Simulation summary

SiF2CH3 adsorbed on Si-terminated tetragonal MoSi2(112); RPBE//rev-vdW-DF2 (remark: the same calculation in rev-vdW-DF2 missed its lab check); ΔE_form (ref. CH4(g), SiH4(g), HF(g), H2(g)) -2.46 eV
initially bare Si0.5Ge0.5(100), with buckled dimers (p(2×2)), after adsorbing 0.8 HF per nm², 1.23 nm² cell; HSE06//r²SCAN+rVV10 (remark: one random arrangement of the alloy; r2SCAN+rVV10 missed its lab check on level shifts); E_VBM − E_vac for the upper half of the slab -5.54 eV; LUMO level of the upper half of the slab relative to vacuum -4.59 eV
O vacancy with added H and OH near the interface of amorphous SiO2 on amorphous InGaZnO4 (model 2), at a depth of 1.7 Å in amorphous SiO2 from interface 1; HISS (remark: one site in one model; shallow levels aren't counted; a lower structure may be missing); equilibrium charge state over the entire bandgap of amorphous InGaZnO4 0.00 e
oxidative addition RhCl(CO)(g) + CH3CH2I(g) → Rh(C2H5)ClI(CO)(g); ωB97M-V//ωB97X-D3(BJ) (remark: this method missed its lab check on activation energies; backside and radical paths weren't searched); activation enthalpy ΔH‡ at 298 K for the triplet pathway from isolated reactants 42.7 kJ mol⁻¹
aminated monoclinic HfO2(001) surface carrying 3.8 μ-NH2 and 3.8 μ-OH groups per nm², etch step *Hf + *OH + HF(g) + H2O(g) → *Hf-F + H2O(g) + H2O(g) (HF turning OH into H2O, with H2O as the proton's relay), 1.06 nm² slab cell; r²SCAN+rVV10 (remark: not checked against measurements; a barrierless path may exist; other bonds change too; the surface is metastable, as it has a lower form); activation energy of the reverse reaction, measured from the adsorbed products 0.82 eV; overall barrier height with desorption, max(E_j − E_i) for state j after state i 1.67 eV
gas-phase reaction Mo(nPr)F5 → MoF5 + nPr; r²SCAN-D4//PBE0-D3(BJ); bond dissociation enthalpy at 298 K 123.7 kJ mol⁻¹
BN (F-43m), interstitial W, in the growth that favours it most, with chemical potentials relative to the elements of 0 eV for W; r²SCAN with HSE06 band edges (remark: a lower state may be missing; not converged with the cell's size; not checked against measurements); formation energy at the VBM for charge state +1 16.93 eV; formation energy at the VBM for charge state 0 19.52 eV; formation energy at the VBM for charge state -1 25.25 eV; formation energy at the VBM for charge state -2 30.64 eV; formation energy for E_F in the middle of the band gap 19.52 eV
a-Ga-Zn-O with an Ga:Zn atomic ratio of 2:1; G₀W₀@r²SCAN (remark: a learned potential made the glass; larger cells give narrower gaps); calculated E_g including tail states 3.84 eV
BH3 adsorbed on Mo(110) with an O precoverage of 8.0 nm⁻², slab cell with a surface area of 1.12 nm²; RPBE//rev-vdW-DF2 (remark: the same calculation in rev-vdW-DF2 missed its lab check on clean surfaces; the layer rearranges into a higher form than its reference, and a lower one may exist); adsorption energy, with more negative values meaning stronger binding -1.43 eV; ΔE_ads relative to the clean surface (positive = weaker adsorption) 1.01 eV
wurtzite GaN (P63mc), B on Ga's site next to F on N's site, charge 0, C3v symmetry, local vibrational mode: the 2nd highest of 5, 2-fold degenerate; DFT-r2SCAN (remark: may lie within the host's longitudinal optical band); KE(defect B)/KE(mode) 0.45; fraction of the mode's kinetic energy on one N atom 1.62 Å from the defect B atom 0.13; mode kinetic energy fraction on N at 1.61 Å from the defect B atom (higher value of 2 such neighbors) 0.08; kinetic energy distribution (KED) fraction for the more weakly contributing of 2 N atoms located 1.61 Å from the defect B 0.08; KE(defect F)/KE(mode) 0.03
CH3CCH(ads) on the mixed Si–Ti termination of C54-TiSi2(131) (unit cell edges a < b < c); rev-vdW-DF2 (remark: this method missed its lab check on binding energies); harmonic ΔG_ads at 200 °C, 10 Pa -1.43 eV; harmonic ΔG_ads at 300 °C, 10 Pa -1.15 eV; harmonic ΔG_ads at 400 °C, 10 Pa -0.88 eV
hydroxylated monoclinic ZrO2(-111), with 4.5 bridging OH per nm², tricarbonyl(trimethylenemethane)ruthenium adsorbed on a full inhibitor layer of (dimethylamino)trimethylsilane (bound by SiMe3(NMe2) + H* → SiC3H9* + C2H7N; 3.0 per nm²), 1.33 nm² cell; r²SCAN+rVV10; closest-contact distance r_min from adsorbate H to inhibitor H 2.15 angstrom; vertical position of the precursor's Ru atom relative to the topmost non-hydrogen atom of the unperturbed layer, positive above 3.0 angstrom; Bader charge of the adsorbate -0.01 e
the gas-phase dissociative electron attachment e⁻ + ZrCl2(NH2) → ZrCl(NH2)⁻ + Cl; CCSD(T)//ωB97X-D3(BJ) (remark: not checked against measurements); thermodynamic threshold energy at 0 K 4.33 eV
reaction Al(C2H5)2(EtCp)* → Al(C2H5)2* + (EtCp)* on Al/Co-terminated CoAl(110); harmonic transition-state theory on rev-vdW-DF2 (remark: this method missed its lab check on barriers); lg(k_fwd/s⁻¹) at 200 °C 8.3; lg(k_fwd/s⁻¹) at 300 °C 9.3; lg(k_fwd/s⁻¹) at 400 °C 10.1; log10(k_rev/s⁻¹) at 300 °C, per site at unit coverages 8.6; log10 of the reactive sticking coefficient at 300 °C 0.0
SiOCH model surface of methylated a-SiO2 (2.8 Si-CH3/nm², 1.4 OH/nm²), reaction O-H* + MoO2Cl2 → O-MoO2Cl* + HCl at a full inhibitor layer of bis(dimethylamino)dimethylsilane (bound by SiMe2(NMe2)2 + H* → SiC4H12N* + C2H7N; 0.7 per nm²), 1.45 nm² supercell, gas pressure 10 Pa; transition-state theory on optB88-vdW//r²SCAN+rVV10 (remark: not checked against measurements; one patch of a glass that a learned potential made; the slab may have a lower form; with estimated vibrations); log10(r_net / s⁻¹) per site at 250 °C, competing reactions neglected -4.4; log10(r_net / s⁻¹) per site at 400 °C, competing reactions neglected -3.5; log10(r_net / s⁻¹) per site at 550 °C, competing reactions neglected -2.8
process Si(OH)3(CH3) + H2O2 → Si(OH)3(OCH3) + H2O in the aqueous phase, solutes in molecular (undissociated) form, 1 M in pure water, implicit solvation only; PBE0-D3(BJ)/SMD//B3LYP-D4 (remark: checked against only a few measurements); ΔG of reaction (25 °C) -320.0 kJ mol⁻¹